Task: estimate the HISS result for the (311) silver surface (film 4.9 angstroms in thickness).
Answer: calculated band-gap energy 0.00 eV
Measurements on bulk Ag (Fm-3m) find a band gap of 0 eV (a metal, no gap).

Task: estimate the rVV10 result for BiTeSe4 in P2/m.
Answer: calculated band-gap energy 0.00 eV

Q: What does HISS give for the (001) Hf2CuSi4 surface in Cmcm (film 9.1 angstroms in thickness)?
A: The calculated band-gap energy is 0.00 eV.

Q: What does DFT-HSE06 give for the (10-10) ScZrIn surface in P63/mmc (film 17.3 angstroms in thickness)?
A: The calculated band-gap energy is 0.00 eV.

Q: What does DFT-PBEsol give for the (11-20) Pd2Te3 surface in R-3m (film 8.1 angstroms in thickness)?
A: The calculated band-gap energy is 0.00 eV.

Task: estimate the DFT-HSE06 result for the (110) PdNiSb surface in F-43m (film 10.4 angstroms in thickness).
Answer: calculated band-gap energy 0.00 eV

Task: estimate the DFT-HSE06 result for the (100) surface of Ta2InSe2S2 in Imm2 (8.5 Å film).
Answer: calculated band-gap energy 0.00 eV

Task: estimate the HSEsol result for η-manganese(II) nitride in I4/mmm (remark: not the ground state).
Answer: calculated band-gap energy 0.00 eV